DFT results

| Formula | Case | Functional | Remark | Vacancy-assisted diffusion activation energy measured from the Ta self-diffusion value (difference of migration barriers, less the binding to the vacancy) [eV] |
|---|---|---|---|---|
| Nb-for-Ta substitution in amorphous Ir45Ta55 | mean over sites | PBEsol on r2SCAN geometries | the same calculation in r2SCAN missed its lab check; a learned potential made the glass; only 2 sites gave a value; sites were chosen for an easy hop of the host's atom | -0.13 |
| Bi-for-Ta substitution in amorphous Ta4N | mean over sites | RPBE on r2SCAN geometries | not checked against measurements; a learned potential made the glass; other atoms move most in some hops; some hops differ from the host atom's; only 2 sites gave a value; sites were chosen for an easy hop of the host's atom | -0.56 |
| Bi-for-Ta substitution in amorphous TaB2 | mean over sites | RPBE on r2SCAN geometries | not checked against measurements; a learned potential made the glass; only 1 site gave a value; sites were chosen for an easy hop of the host's atom | -1.12 |
| Sb-for-Ta substitution in amorphous Ru37Ta37N26 | mean over sites | RPBE on r2SCAN geometries | not checked against measurements; a learned potential made the glass; some hops differ from the host atom's; some hops end in hardly any well; only 2 sites gave a value; sites were chosen for an easy hop of the host's atom | -1.16 |
| Au on Ta's site in amorphous Ni50Ta50 | mean over sites | r2SCAN meta-GGA | this method missed its lab check; a learned potential made the glass; only 2 sites gave a value; sites were chosen for an easy hop of the host's atom | 0.09 |